DFT results

CaLa2TiO6 (space group R-3) | r²SCAN | atomic volume: 14 Å3/atom
NaRhSSe (space group R3m) | DSH | calculated direct gap Eg,dir: 2.190 eV
BaPd2Sn2 (space group C2/m) | HSE | atomic volume: 25 Å3/atom
RbCl2 (space group I4/mmm) | rev-vdW-DF2 | calculated direct gap Eg,dir: 2.166 eV